First-principles data

At the ωB97M-V//ωB97X-D3(BJ) level, the gas-phase dissociation Si(OMe)3(acac)⁺ → Si(OMe)2(acac) + OCH3⁺ (rearranged) (acac: acetylacetonato) (remark: not checked against measurements) shows a dissociation energy D_0 of 2.13 eV.

At the ωB97M-V//ωB97X-D3(BJ) level, the gas-phase dissociation SeMePh⁺ → SePh⁺ + CH3 (remark: not checked against measurements) shows a dissociation energy D_0 of 3.03 eV.

At the ωB97M-V//ωB97X-D3(BJ) level, the gas-phase dissociation WOCl4(thf)⁺ → WOCl3(thf) + Cl⁺ (thf: tetrahydrofuran) (remark: not checked against measurements) shows a dissociation energy D_0 of 5.84 eV.

At the ωB97M-V//ωB97X-D3(BJ) level, the gas-phase dissociation AlMe2(hmds)⁻ → AlMe2⁻ + hmds (hmds: bis(trimethylsilyl)amido) (remark: not checked against measurements; the ion is at best metastable) shows a dissociation energy D_0 of 3.90 eV.

At the ωB97M-V//ωB97X-D3(BJ) level, the gas-phase dissociation Co(CO)(NO)(thf)⁻ (in loosely held pieces) → Co(NO)(thf)⁻ (as loosely held pieces) + CO (thf: tetrahydrofuran) (remark: not checked against measurements; spin-contaminated) shows a dissociation energy D_0 of 1.81 eV.

At the ωB97M-V//ωB97X-D3(BJ) level, the gas-phase dissociation Ni(CO)3(CNMe)⁻ (in loosely held pieces) → Ni(CO)2(CNMe)⁻ + CO (CNMe: methyl isocyanide) (remark: not checked against measurements; the double hybrid and the other functionals disagree) shows a dissociation energy D_0 of 0.75 eV.

At the ωB97M-V//ωB97X-D3(BJ) level, the gas-phase dissociation IrCp(CO)(thf)⁺ → Ir(CO)(thf)⁺ + Cp (thf: tetrahydrofuran) (remark: not checked against measurements) shows a dissociation energy D_0 of 4.17 eV.